First-principles data

r2SCAN+rVV10 gives IrNiBa₂Si₂ [P4̄m2] a perceptual lightness L* of 72, an a* value of 2, a b* of 12 and a CIELAB chroma C* of 12.
DFT (r2SCAN) predicts that Pd₆Ba₂Sb [C2/m] has a perceptual lightness L* of 73, an a* value of 1, a b* of 4 and a CIELAB chroma C* of 5.
DFT (r2SCAN) gives MgZrPdAg [F-43m] a perceptual lightness L* of 74, an a* value of -1, a b* of 7 and a CIELAB chroma C* of 7.
DFT (r2SCAN) predicts that SnMnZr [P6₃/mmc] has a perceptual lightness L* of 74, an a* value of 1, a b* of 0.00 and a CIELAB chroma C* of 1.
DFT (r2SCAN) predicts that BiMg₂ [I4/mmm] has a perceptual lightness L* of 79, an a* value of 2, a b* of -1 and a CIELAB chroma C* of 3.
DFT (r2SCAN) gives Pd₂Mg₄La [P4₂/mnm] a perceptual lightness L* of 84, an a* value of -1, a b* of 6 and a CIELAB chroma C* of 6.
DFT (r2SCAN) predicts that Pd₈TiGe₂ [C2/m] has a perceptual lightness L* of 83, an a* value of -1, a b* of 3 and a CIELAB chroma C* of 3.
DFT (r2SCAN) gives TiTa3In2C2 [P3m1] a perceptual lightness L* of 73, an a* value of 2, a b* of -3 and a CIELAB chroma C* of 3.
DFT (r2SCAN) predicts that Al₂ZrHf₃ [Fmm2] has a perceptual lightness L* of 76, an a* value of -4, a b* of -1 and a CIELAB chroma C* of 4.
r2SCAN+rVV10 predicts that Y₄BTe₃ [Cmmm] has a perceptual lightness L* of 58, an a* value of 1, a b* of -4 and a CIELAB chroma C* of 4.
DFT (r2SCAN) gives Sc3NiC4 [Immm] a perceptual lightness L* of 71, an a* value of 2, a b* of 7 and a CIELAB chroma C* of 7.
DFT (r2SCAN) gives Hf₃Si [I4/mmm] a perceptual lightness L* of 76, an a* value of 4, a b* of 0.00 and a CIELAB chroma C* of 4.
DFT (r2SCAN) gives RuMnNbGe [F4̄3m] a perceptual lightness L* of 82, an a* value of -4, a b* of 6 and a CIELAB chroma C* of 7.
DFT (r2SCAN) gives Zn₂Rh₄Y₂B [I4/mmm] a perceptual lightness L* of 77, an a* value of 0.00, a b* of -1 and a CIELAB chroma C* of 1.
DFT (r2SCAN) predicts that AlPdRuSc [P4mm] has a perceptual lightness L* of 75, an a* value of 5, a b* of 8 and a CIELAB chroma C* of 10.
DFT (r2SCAN) gives InPd₄Ca₂Si₃ [P4̄m2] a perceptual lightness L* of 85, an a* value of -5, a b* of 8 and a CIELAB chroma C* of 10.